With DFT-PBEsol, we obtain for HfTaCP (P-6m2, No. 187) a net spin moment of 0.00 μB per atom.

With DFT-r2SCAN, we obtain for Sc2MgTiB4N2 (R3m, No. 160) a compression modulus of 198 GPa.

Calculations on TiNF (titanium nitride fluoride) (Pmmn, No. 59) with rev-vdW-DF2 yield a formation energy from the elements of -2.35 eV per atom.

With r2SCAN, from the Fermi surface, we obtain for RbPd5Sb3 (Cmcm) a direction-averaged plasma frequency of 2.88 eV.

Calculations on Hf4SiB7 (P-6m2, No. 187) (spin-orbit: if heavy) with the Boltzmann equation for a metal (on r2SCAN's electron-phonon coupling, with PBEsol's spin-orbit correction) yield an intrinsic (phonon-limited) resistivity ρ at 300 K of 7.84 μΩ-cm, a phonon-limited resistivity at 300 K along the most conductive direction (r2SCAN, with any spin-orbit correction) of 7.64 μΩ-cm, a ρ_max/ρ_min over directions (r2SCAN, SOC-corrected where applicable) of 1.08, a r2SCAN electron mean free path at 300 K, including any spin-orbit correction of 16.8 nm, a Drude relaxation time at 300 K (r2SCAN, with any spin-orbit correction) of 17.1 fs and a line resistivity at 8 nm linewidth and 300 K (square cross-section, r2SCAN with any spin-orbit coupling correction) of 22.7 μΩ-cm.

Calculations on Cd2SbAs (Pca21) (temperature: 600, bands: hse06, carriers: holes, doping: 19) with phonons at Γ and the response to a field (r2SCAN+rVV10) yield a low-frequency dielectric constant used as input to AMSET of 29.1.

With DFT-r2SCAN, we obtain for CoCrO3 (R-3) a density of 5.86 g/cm^3, a signed distance to the hull of all other phases (positive above) of 22 meV/atom and an atomization energy per atom of 5.21 eV per atom.

With DFT-r2SCAN, we obtain for Sc4Ir7Ge6 (Im-3m, No. 229) an atomic volume of 15.9 Å³ per atom.

Calculations on W2ReTc(221) (Fm-3m, No. 225) with DFT-PBEsol yield a work function of 4.50 eV.

Calculations on HgGe2Si20P6H6 (R-3, No. 148) with DFT-r2SCAN yield a theoretical band gap E_g of 1.72 eV.

Calculations on CuNbO3 (C2/m, No. 12) with r2SCAN+U yield a net spin moment of 0.00 μB per atom.

Calculations on Rb2RuNOF5 (I4mm, No. 107) with optB86b-vdW yield a formation energy from the elements of -2.06 eV per atom.